We ran CCSD(T)//PBE0-D3(BJ) on the gas-phase reaction Zn(iPr)2 + NH3 → Zn(iPr)(NH2) + C3H8 (remark: not checked against measurements) and found that its ΔH_298K for the reaction is -53.7 kJ mol⁻¹.
We ran rev-vdW-DF2 on the reaction [CH3][N]1[Si]2[N]([CH3])[C]12[CH3]* → cyclo[C(CH3)N(CH3)SiN(CH3)]* on Ru(10-11) (remark: not checked against measurements; a bond is so stretched that an adsorbate may be little more than its pieces) and found that its ΔE_r (each adsorbed species calculated separately) is 0.00 eV.
We ran rev-vdW-DF2//r2SCAN+rVV10 on the reaction MoO2Cl2 → MoO2Cl* + Cl* at a full inhibitor layer of aniline (bound by aniline → C6H6N* + ½ H2; 2.0 per nm²) on bare W(110) (1.48 nm² cell) (remark: not checked against measurements) and found that its ΔE_r for forming the adsorbed products from the non-interacting reactants is -4.48 eV.
We ran HSE on V_O–Ge_Al in α-aluminum(III) oxide (charge -2, spin 1/2, about C1 symmetry, nucleus: Al with 5 O at 1.87 to 2.05 Å, 2.34 Å from the atom with the most spin) (remark: the isotropic part lacks core polarization) and found that its ²⁷Al isotropic hyperfine coupling constant is 38.0 MHz and its ²⁷Al anisotropic hyperfine constant b (A∥ = a + 2b) is 4.03 MHz.
When layered hexagonal AlN doped with 8.33 cat% In, held flat (stress-free, one quasi-random Al44In4N48 cell) is calculated with HSE06 on r2SCAN+rVV10 geometries (remark: not checked against measurements), the energy relative to the wurtzite phase is 265.7 meV per formula unit.
We ran HSE on H_i–V_As in CuAu-I ordered InGaAs2 [P-4m2] (an ordered alloy, in its lowest form at each charge) (remark: not checked against measurements) and found that its formation enthalpy change ΔH_f of the defect (q = +2, E_F = E_VBM) at -1.5% hydrostatic volumetric strain is 52 meV, its formation enthalpy change ΔH_f of the defect (q = +2, E_F = E_VBM) at +1.5% hydrostatic volumetric strain is -57 meV, its formation energy at -2% (001) biaxial strain relative to the unstrained crystal, charge state +2, Fermi level at the valence band maximum is 143 meV, its formation energy at +2% (001) biaxial strain relative to the unstrained crystal, charge state +2, Fermi level at the valence band maximum is -103 meV, its formation energy at -1% strain under uniaxial stress along [100] (tetragonal axes) relative to the unstrained crystal, charge state +2, energetically most favourable orientation, Fermi level at the valence band maximum is 49 meV and its formation energy at +1% strain under uniaxial stress along [100] (tetragonal axes) relative to the unstrained crystal, charge state +2, energetically most favourable orientation, Fermi level at the valence band maximum is -38 meV.
We ran B3LYP-D4/C-PCM on the second transition state in the aqueous oxidation of the Si-Si bond of SiH(OSiH3)2-SiH3 (a cluster model of silicon's native oxide) by HO2⁻ (3 further explicit waters, etchant at 1 mol/L, multistep oxidation; at this point: Si-O forms, Si-Si breaks and O-O breaks) and found that its length of the Si–Si bond to the leaving group is 2.464 Å and its magnitude of the imaginary vibrational frequency is 472 cm^-1.
When the gas-phase reaction Rh(C5Me5)(CO)2 → Rh(C5Me5)(CO) + CO is calculated with a collision-limit estimate on PBE0-D3(BJ) (remark: not checked against measurements; a ground state's spin is unsure), the upper-bound log10 k(p→∞) at 200 °C, with k in s⁻¹ is -7.8, the upper-bound log10 k(p→∞) at 300 °C, with k in s⁻¹ is -3.3 and the upper-bound log10 k(p→∞) at 400 °C, with k in s⁻¹ is -0.1.